At the BLYP level, MgCdTe2 (space group Pm) shows an E$_{form}$ of -0.7 eV per atom.

At the DFT (LDA) level, MgHg$_2$Cd$_3$S$_3$Te$_3$ (space group P31m) shows an E$_{form}$ of -0.5 eV per atom.